First-principles data

When a (100)-oriented Cu2SrO3 surface (Pmmn) (8.0 Å film) is calculated with PBE, the electron affinity is 4.2 eV. We ran r2SCAN+rVV10 on Sb2SSeTe (R3m) and found that its mean electron effective mass is 0.12 m_e. When the Ge_In defect in MAX-phase InZr2N (1 in 8) is calculated with PBEsol, the substitution energy is -0.2 eV. When a 2D form of ZrSSe (C2/m) (1 layer) is calculated with rev-vdW-DF2, the ionization energy is 6.1 eV. We ran r²SCAN on the V_O^{0} defect (next to 2 Ir and 1 Ru) in IrRuO4 (P-42_1m) (24-atom cell, from the pure elements) and found that its formation energy is 3.7 eV. We ran r²SCAN on the Mg_In defect in InScSi2O7 (C2) (1 in 4) and found that its lattice constant a is 6.530 Å, its lattice constant b is 8.586 Å, its lattice constant c is 4.705 Å, its mean distance from the doped site to its 6 nearest neighbours is 2.139 Å and its change in volume per atom is -0.589 %. When a (001)-oriented palladium surface (Fm-3m) (13.8 Å film) is calculated with PBEsol, the density of states within about 0.2 eV of the Fermi level is 2.266 states/eV per atom. When the V_Hf^{0} defect (8-fold site) in SnHf2SiO8 (I-4m2) (24-atom cell) is calculated with PBE0@PBE (remark: doubtful), the calculated widest gap near the Fermi level is 3.781 eV. We ran PBE+D3(BJ) on the As_S defect (site 2 of 2) in Hf3S2Se3Te (P3m1) (1 in 8) and found that its lattice constant a is 3.692 Å, its lattice constant c is 18.13 Å, its mean distance from the doped site to its 3 nearest neighbours is 2.658 Å and its change in volume per atom is -0.604 %. We ran MS2 on Al substituting for Ge in a sheet of GeSe (5.56% Al) and found that its work function is 3.6 eV. We ran r2SCAN+D3(BJ) on the Ta_W defect (site 1 of 2) in MoW3S8 (P-6m2) (11.1% Ta) (remark: doubtful) and found that its net spin moment of the cell is 0.209 μB and its largest spin moment on one atom is 0.045 μB. When Sr2HfZrO6 (I4/m) is calculated with HSE06, the calculated band gap is 5.5 eV. When a neutral O vacancy (site 4 of 8) in ZrTi2GeO8 (Pm) (24-atom cell, from the pure elements) is calculated with PBE, the formation energy is 3.0 eV. When a (010)-oriented AlBN2 surface (Cm) (4.0 Å film) is calculated with HSE06@PBE, the calculated smallest direct gap is 2.537 eV. Experiment gives Li2Te (Fm-3m) a = 6.504 Å (antifluorite) and a density of 3.39 g/cm³ (fluorite, X-ray). We ran PBE on antifluorite lithium telluride and found that its lattice constant a is 6.522 Å, its density is 3.388 g/cm³, its mean distance to the nearest neighbour is 2.824 Å and its shortest distance between two atoms is 2.824 Å. When Al2In2S5O (C2) is calculated with PBE (remark: doubtful: it includes the strain energy of another functional's geometry), the formation energy is -0.9 eV/atom.